DFT results

HSE run on Fr3CuAg2Bi2 [P-1], P-1 configuration, 33% heteroatomic pairs finished: calculated band gap Eg = 1.44 eV
GGA-PBEsol run on IrN2 [P21/c], -0.75% biaxial strain in the (100) plane finished: CBM effective mass = 1.49 m_0